DFT results

Compound; System; Theory; Remark; Potential energy (relative to the slab at rest and the projectile far away) [eV]
bare Pt(111) surface; one impact of a neutral 4 eV Xe atom, incident at 45° from the normal, on a line that passes 1.08 Å from Pt at the top and 1.87 Å from Pt at the top, slab at 0 K, at the moment of the greatest force on the projectile; RPBE on r2SCAN geometries; "not checked against measurements; one trajectory, not a mean"; 2.38